Computed values

When grain boundary diffusion of Cr along the Σ7 (321)[-111] symmetric tilt boundary in fcc Au is calculated with GGA-PBEsol (remark: the same calculation in r2SCAN missed its lab check), the E_m(Cr_Au–V_Au) along [-111] is 0.66 eV.